MnCo2Tl3 [P4/mmm] | HSE06 | net magnetic moment μ 1.4 μB/atom